Simulation summary

We ran DFT (PBEsol) on the (10-10) surface of 4H-SiC in P63mc (10.7 Å film, hydrogen-capped) and found that its ionisation energy is 4.96 eV.
We ran r2SCAN+D3(BJ) on a two-dimensional structure of hexagonal SnO<sub>2</sub> in P6<sub>3</sub>mc (layer count 2) and found that its average nearest-neighbor distance ⟨d<sub>NN</sub>⟩ is 2.094 Å, its vertical height h between the lowest and highest atoms is 6.391 Å and its mean spacing of neighbouring layers is 4.410 Å.
We ran LAK on monoclinic ordered Ge<sub>0.5</sub>Si<sub>0.5</sub>O<sub>2</sub> in P2<sub>1</sub> and found that its atomic volume is 15.2 Å³/atom.
When the (11-20) surface of ScTlSe2 in R-3m (5.9 Å film) is calculated with LAK, the CBM depth below vacuum is 3.69 eV.
We ran DFT (r2SCAN) on the (001) face of tetragonal PdAu<sub>2</sub> in I4/mmm (d<sub>slab</sub> = 12.1 Å) and found that its electron work function is 5.12 eV.
We ran DFT (PBEsol) on the (001) face of monoclinic PtPdSe<sub>4</sub> in P2<sub>1</sub>/c (d<sub>slab</sub> = 8.9 Å) and found that its theoretical lowest direct bandgap is 0.527 eV.
When a (001) film of LiTiO2 (about 8 Å thick, with In for the outermost Ti) is calculated with DFT (r2SCAN), the density of electronic states g(E) within roughly 0.2 eV on either side of the Fermi level is 0.219 states/eV per atom.
We ran DFT (PBE) on hexagonal NaIn<sub>2</sub> in P6/mmm and found that its length of lattice vector a is 5.181 Å, its c is 3.510 Å, its volumetric mass density is 5.141 g/cm^3, its average nearest-neighbor distance ⟨d<sub>NN</sub>⟩ is 3.150 Å and its shortest interatomic distance is 2.991 Å.
We ran DFT (r2SCAN) on cubic ordered Zn<sub>0.25</sub>Cd<sub>0.75</sub>S in P-43m and found that its theoretical band gap is 1.82 eV.
When a N atom occupying a C lattice site (site 6 of 6) in trigonal SnSi<sub>5</sub>C<sub>6</sub> in P3m1 (1-in-24 replacement) is calculated with DFT (PBEsol), the length of lattice vector a is 3.148 Å, the c is 15.60 Å, the average distance from the dopant site to its 4 nearest neighbors is 2.026 Å and the volume change per atom is -0.480 %.
We ran revPBE on monoclinic CdSnO<sub>3</sub> in C2/m and found that its atomic volume is 15.1 Å³/atom.
We ran rev-vdW-DF2 on Mo4S3Te2Se3 in Pm and found that its heat of formation is -0.69 eV per atom.